{"compound": "oxygen vacancy in amorphous Ga–Zn–O (Ga:Zn = 1:5)", "system": "sample #1 (150 atoms), Fermi level at the CBM, relative to ½O2", "method": "HSE06 (relaxed in HSE06)", "remark": "a learned potential made the glass; not checked against measurements; the highest saddle's energy is only estimated", "E_form,min + E_mig (long-range), charge +2 [eV]": 4.22}
{"compound": "interstitial fluorine in amorphous indium gallium zinc oxide (In:Ga:Zn = 10:1:1)", "system": "site mean, E_F set to the CBM, μ = ½E(F2)", "method": "HSE06 (relaxed in HSE06)", "remark": "a learned potential made the glass; not checked against measurements", "E_f (q = -1) [eV]": -2.81}
{"compound": "α-quartz SiO2", "space_group": "P3_221", "system": "C-for-O substitution, overall spin moment 1 μB when the defect charge is +1, 2 μB when it is 0, metastable arrangement when it is 0", "method": "r2SCAN", "remark": "one charge is never the lowest (negative U)", "mass-weighted displacement ΔQ between charge states +1 and 0 [amu^½ Å]": 10.48, "max. atomic displacement, +1/0 [Å]": 0.82}
{"compound": "gas-phase ion-pair formation e⁻ + In(O)Me → InMe⁺ + O⁻ + e⁻", "method": "CCSD(T)//ωB97X-D3(BJ)", "remark": "not checked against measurements", "minimum energy thermochemically required for the reaction at 0 K [eV]": 9.48}
{"compound": "atomic H adsorbed on TiN(111), with a full layer of O in the places of the next N, and H on one O in three", "system": "surface coverage 1.08 /nm²", "method": "r2SCAN+rVV10", "remark": "not checked against measurements; an idealized termination; at best metastable, as a reacted form is lower in r2SCAN+rVV10", "adsorption energy, negative when adsorption is favourable [eV]": -1.80, "adsorption energy using one-half the total energy of free H2 as the zero [eV]": 0.53}
{"compound": "clean (0001) surface of ruthenium", "system": "(cyclopentadienyl)tris(dimethylamido)hafnium adsorbed on a full inhibitor layer of 3-hexyne (bound by hexyne → C6H9* + ½ H2; 3.2 per nm²), in-plane cell area 1.57 nm²", "method": "rev-vdW-DF2//r2SCAN+rVV10", "remark": "not checked against measurements", "E_ads of the molecule (negative = bound) [eV]": -0.73}
{"compound": "Ti2AlC", "space_group": "P63/mmc", "system": "Cu migration by the vacancy mechanism, on Al's site, paired with a vacancy of Al", "method": "PBEsol on r2SCAN geometries", "remark": "the same calculation in r2SCAN missed its lab check", "diffusion activation energy at constant vacancy concentration [eV]": 0.79}
{"compound": "tetragonal WSi2", "space_group": "I4/mmm", "system": "C11b crystal, compressed along [110], cell otherwise free to relax", "method": "r2SCAN", "volumetric strain (expansion positive) under 12% compressive strain [%]": -7.5, "volumetric strain (expansion positive) under 14% compressive strain [%]": -8.1}
{"compound": "dissociative ionization of gas-phase RuF2(OH) by electron impact to give RuF(OH)⁺ + F + 2e⁻", "method": "r2SCAN-D4//ωB97X-D3(BJ)", "remark": "not checked against measurements; a ground state's spin is unsure", "minimum energy thermochemically required for the reaction at 0 K [eV]": 13.08}
{"compound": "amorphous InGaZnO4 with a surface OH density of 6.9 nm⁻²", "system": "Al atom (in C2H6Al; bonded to 2 C, and to 2 O of the surface) of reacted AlMe3 (split into C2H6Al (on O) and CH3 (on Ga)), at a coverage of 0.86/nm²", "method": "r2SCAN ΔSCF on r2SCAN+rVV10 geometries", "remark": "its lab check passed, but had no case like this; one small patch, and a learned potential made the glass; the surface is metastable, as it has a lower form; its calibration, in a metal, may not carry over; other products may be lower", "Al 2p3/2 core-electron binding energy (CEBE) from the adsorbate-free substrate's vacuum level on a scale anchored to one measured line [eV]": 77.83}
{"compound": "elementary step MoO(OH)* → Mo(OH)* + O* on β-Mo2N(001) (Mo/N termination)", "method": "harmonic transition-state theory on rev-vdW-DF2", "remark": "this method missed its lab check on barriers", "base-10 logarithm of the forward reaction rate constant in s⁻¹ at 200 °C": -6.2, "base-10 logarithm of the forward reaction rate constant in s⁻¹ at 300 °C": -2.6, "base-10 logarithm of the forward reaction rate constant in s⁻¹ at 400 °C": -0.1, "log10(k_rev/s⁻¹) at 300 °C, per site at unit coverages": 8.1}
{"compound": "amorphous indium-gallium oxide (3:1 In:Ga)", "system": "In atom (bonded to 6 O; to 5 O without the defect; 2.54 Å from the defect) at interstitial H (charge -1; as a hydroxyl; nearest metals In at 2.5 Å, In at 2.7 Å, In at 2.7 Å, In at 2.7 Å and In at 2.8 Å)", "method": "r2SCAN", "remark": "such values missed their lab check, which had only other elements; a learned potential made the glass; it may ionize in a larger cell; metals trap two of the electrons, and in HSE06 such forms are almost never as stable as charge +1", "¹¹⁵In quadrupolar coupling constant C_Q [MHz]": -178, "asymmetry η_Q of the quadrupole coupling tensor": 0.41}